1. ScGaTe3 (Cmc21): HSE06+D3(BJ) calculated min. direct gap 0.808 eV, hole effective mass (harmonic mean over directions) 0.268 m_0
2. LuN₄Sc₃ (P6̄m2): MS-B86bl formation enthalpy -1.68 eV atom⁻¹